Calculated properties

cubic GaAs (100) contacted by orthorhombic HfSi (110) by r2SCAN+rVV10 with HSE06 band edges (remark: this method failed a lab check: a barrier's change between two metals on one substrate) -> barrier height ΦBn 1.09 eV, barrier height ΦBp 0.22 eV
HfSi/3C-SiC (110) Schottky contact by r2SCAN with HSE06 band edges (remark: this method failed its lab check) -> barrier height ΦBn 0.46 eV, barrier height ΦBp 1.76 eV
TaNi2Ga/Si (100) Schottky contact by r2SCAN with HSE06 band edges (remark: this method failed its lab check) -> barrier height ΦBn 0.52 eV, barrier height ΦBp 0.60 eV
CrB2 on GaN(10-10) by r2SCAN with HSE06 band edges (remark: this method failed its lab check) -> barrier height ΦBn 0.94 eV, barrier height ΦBp 2.21 eV
ErAs/GaAs (100) Schottky contact by r2SCAN with HSE06 band edges (remark: this method failed a lab check: a barrier's change between two contacts on one III–V crystal; this method failed a lab check: a barrier's change between two nitrides or other such compounds on Si or Ge; 4f levels left out) -> barrier height ΦBn 1.05 eV, barrier height ΦBp 0.18 eV; vs measured: ErAs on GaAs: Schottky barrier for electrons = 0.84 eV (n-type)
In/ZnS (110) Schottky contact by r2SCAN with HSE06 band edges (remark: this method failed a lab check: a barrier's change between two contacts on one III–V crystal; this method failed a lab check: a barrier's change between two nitrides or other such compounds on Si or Ge) -> barrier height ΦBn 1.28 eV, barrier height ΦBp 2.08 eV; vs measured: In on ZnS: Schottky barrier for electrons = 1.5 eV (300 K)
CoAl/O-terminated diamond (100) Schottky contact by r2SCAN with HSE06 band edges (remark: this method failed its lab check) -> barrier height ΦBn 3.43 eV, barrier height ΦBp 1.87 eV
PbFCl-type BaHCl (001) contacted by cubic Mo3Ga (100) by r2SCAN+rVV10 with HSE06 band edges (remark: this method failed a lab check: a barrier's change between two metals on one substrate) -> barrier height ΦBn 1.58 eV, barrier height ΦBp 2.86 eV